Computed values

Within optB88-vdW on rev-vdW-DF2 geometries, an ordered monolayer of the thiol C11H25NS (R-SH → RS* + ½ H2, R = 11-aminoundecyl) on (111) face of bare rhodium (molecules packed at 4.6 per nm², 2 to a cell) (remark: this kind of calculation missed its lab check; such changes were mostly too negative; noisy by about 0.05 eV) is found to have a work function difference (coated minus uncoated) of -2.42 eV. Within rev-vdW-DF2, an ordered monolayer of the phosphonic acid C6H7O3P (R-PO(OH)2 → RPO3H* + ½ H2, R = phenyl) on (0001) face of bare rhenium (molecules packed at 3.81 per nm², 2 to a cell) (remark: this kind of calculation missed its lab check; such changes were mostly too negative) is found to have a work function difference (coated minus uncoated) of -2.65 eV.